{"compound": "SnAgZr", "space_group": "F-43m", "method": "LDA", "electronic DOS in a window of about ±0.2 eV centered on the Fermi energy [states/eV per atom]": 0.657, "average vF [10⁵ m/s]": 4.358}
{"compound": "InCu", "space_group": "P6₃/mmc", "method": "PBEsol", "electronic DOS in a window of about ±0.2 eV centered on the Fermi energy [states/eV per atom]": 0.446, "average vF [10⁵ m/s]": 10.00}